Calculated properties

Calculations on a silver interstitial defect (Ag_i) in BaTi6O13 [P-1, #2] with DFT-r2SCAN yield an excess volume of the cell with one added Ag atom over the pristine cell of 21.1 Å³ and a total magnetic moment of the cell with one extra Ag atom relative to the pristine cell of 0.95 μB.
With DFT-r2SCAN, we obtain for interstitial Ag in YAl3N4 [Cm] an excess volume of the cell with one added Ag atom over the pristine cell of 25.2 Å³ and a total magnetic moment of the cell with one extra Ag atom relative to the pristine cell of 1 μB.
With DFT-r2SCAN, we obtain for a silver interstitial defect (Ag_i) in ordered Mg0.5Cd0.5O [R-3m, #166] an excess volume of the cell with one added Ag atom over the pristine cell of 32.6 Å³ and a total magnetic moment of the cell with one extra Ag atom relative to the pristine cell of 0.00 μB.
With DFT-r2SCAN, we obtain for a silver interstitial defect (Ag_i) in rock-salt CdS [Fm-3m, #225] an excess volume of the cell with one added Ag atom over the pristine cell of 28.8 Å³ and a total magnetic moment of the cell with one extra Ag atom relative to the pristine cell of 0.00 μB.
Calculations on interstitial Ag in Mg3CdSe4 [P-43m] with r²SCAN+rVV10 yield an excess volume of the cell with one added Ag atom over the pristine cell of 23.2 Å³ and a total magnetic moment of the cell with one extra Ag atom relative to the pristine cell of 0.00 μB.
With DFT-r2SCAN, we obtain for a silver interstitial defect (Ag_i) in HfZr2N4 [Cmcm, #63] an excess volume of the cell with one added Ag atom over the pristine cell of 16.2 Å³ and a total magnetic moment of the cell with one extra Ag atom relative to the pristine cell of 0.00 μB.